Computed values

* Mg1 O1 (space group Fm-3m), Mg primary knock-on atom (PKA), E_recoil = 39.1 eV, single run, T = 0 K, N = 184 atoms, CN = 6 (O), PKA direction [-0.03 0.87 1], 41° off the PKA→O bond vector, impact parameter b = 0.2 Å to Mg 3.0 Å ahead: PBEsol on r2SCAN geometries (remark: not checked against measurements; may depend on the cell's size, as an interstitial ended nearer an image of its vacancy) excess energy of the relaxed damaged cell over the undamaged cell 9.65 eV
* a shorted capacitor of polar (Pca21) Hf0.5Zr0.5O2 (001) between Pt(111) electrodes, 8 cation planes thick, ordered alloy, fcc Pt strained to fit the film, abrupt single-domain model, polarization counted from cubic fluorite, polarized from bottom to top, with one O moved from the film's outermost layer into the electrode at the bottom interface, one per 53 Å², neutral cell: LDA on r2SCAN+rVV10 geometries (remark: not checked against measurements; the electrode is strained by up to 5.7%; an electrode reconstructed; an unfinished lab check has two electrodes in the wrong order) reaction energy for oxygen transfer from the film into the electrode 3.14 eV
* Ca/Si co-substituted wurtzite AlN with cation-site fractions of 16.7% Ca and 16.7% Si, film orientation (0001), 0% biaxial strain, Al32Ca8Si8N48 simulation cell, one quasi-random structure: HSE06 on r2SCAN+rVV10 geometries (remark: this method missed its lab check) computed band gap (counting any defect levels) 3.7 eV
* Si(100)-(2×1), with one H on each dimer atom, band of the rock of CH3 bonded to Al (the highest in wavenumber of 3 such; one mode per cell) at the reacting site after the step Si-H* + AlMe3 → Si-AlMe2* + CH4, 1.2 nm² cell: PBEsol (remark: not checked against measurements; the product may have lower forms; rough, from few k-points) I_IR per cell (in-plane, x + y) 54 km/mol